crystal	space group	functional	formation energy [eV per atom]
intermetallic Mg4CuAg	P4/mmm	PBEsol	-0.1